DFT results

defect chalcopyrite cobalt thiogallate by r2SCAN+rVV10 => bulk modulus 53 GPa
gallium(II) sulfide (GaS) [R3̄m, rhombohedral] by r2SCAN+rVV10 => shear modulus 23 GPa, Young's modulus 57 GPa
quadruple perovskite SrCu₃Fe₄O₁₂(110) slab by r2SCAN meta-GGA => surface energy 0.98 J/m2
B2AsP [I-42d] by HSE06 hybrid DFT => volume 12.5 Å³/atom
Li₃Cu₇P₄ [R3m, rhombohedral] by r2SCAN meta-GGA => formation energy -0.31 eV/atom
discandium carbide (Sc₂C) [R3̄m, rhombohedral] by r2SCAN meta-GGA (remark: the magnetic order is undecided) => magnetic moment 0.06 μB/atom
HfNiAl [P-62m], (11-21) surface by r2SCAN meta-GGA => adsorption energy of H by r2SCAN -1.13 eV
Hf₂Zr₂C₃ [C2/m, monoclinic] by r2SCAN, for its lowest face => surface energy 1.88 J/m², work function 3.43 eV